Simulation summary

crystal & case & functional & remark & E(S interstitial or interstitialcy) − E(most stable S state there) [eV] \\
\hline
S diffusion along the coincidence interface of Ir(111) with bcc Ta(110) & 6:5 lattice match, 19.5° rotation, strains of 0.8% and -1.3% in Ta & DFT (PBEsol) & the same calculation in r2SCAN missed its lab check; an idealized interface; metastable, as the host can rebuild around the defect; the defect probably lies lower away from the interface & 0.00 \\